First-principles data

Q: What does MACE-MPA-0 (machine-learned potential) give for Sr4CuAuAs2 (space group P4/mmm)?
A: The bulk modulus is 34 GPa.

Q: What does DFT (PBEsol) give for RbKZnS (space group F-43m)?
A: The bulk modulus is 19 GPa.

Q: What does DFT (PBEsol) give for Sr3GeS (space group Pm-3m)?
A: The bulk modulus is 34 GPa.

Task: estimate the SevenNet-0 (machine-learned potential) result for K2AgCl (space group Cmcm) (remark: doubtful: it relaxed to a cell whose proportions differ from the given one's by over 8%).
Answer: bulk modulus 10 GPa

Q: What does PET-OMAD-S (machine-learned potential) give for Zr4NbN4 (space group I4/m)?
A: The bulk modulus is 210 GPa.

Q: What does PET-OMat-S (machine-learned potential) give for Mn2Fe3Pt3 (space group R-3m) (remark: not the ground state)?
A: The bulk modulus is 152 GPa.

Task: estimate the MACE-MPA-0 (machine-learned potential) result for Cs2MoOCl5 (space group I4mm).
Answer: bulk modulus 8 GPa

Q: What does PET-OMat-S (machine-learned potential) give for MnNi8Cu2 (space group C2/m)?
A: The bulk modulus is 170 GPa.